Calculated properties

tantalum oxide nitride (TaON) [C2/m] was studied in DFT-PBE, where its magnetic moment equals 0.00 μB per atom.
Within r2SCANh, AlSb3O8 [C2] is found to have a theoretical minimum vertical gap between the valence and conduction bands of 4.18 eV, a density ρ of 5.69 g/cm3 and a ΔE vs. competing phases of 154 meV atom⁻¹.
Within r2SCAN+rVV10, La3O2NBr2 [P3m1] is found to have a magnetic moment of 0.00 μB per atom.
ε-FeSi [P213] (no spin) was studied in DFT-r2SCAN, where its mean atomic volume equals 10.7 Å^3/atom.
Within DFT-PBE, Cs4BaAs2 [C2/c] is found to have a mean atomic volume of 50.9 Å^3/atom.
Mg4NiSiH4 [Pmm2] was studied in DFT-r2SCAN, where its mean atomic volume equals 12.8 Å^3/atom.
Within r2SCAN+U, zinc antimonite (ZnSb2O4) [P42/mbc] (NM calculation) is found to have a bulk elastic modulus of 54 GPa.
Fe4Ni [R-3m] was studied in DFT-r2SCAN, where its largest atom-resolved magnetic moment equals 2.98 Bohr magnetons, its saturation magnetisation μ_0M_s equals 2.42 T, its unsigned degree of spin polarisation at EF equals 55 % and its magnetic energy difference ΔE = E_other − EFM (lowest-energy other order) equals 138 meV per magnetic atom. When Fe0.8Ni0.2 (alloy) is measured, the saturation moment per atom is 2.22 μB.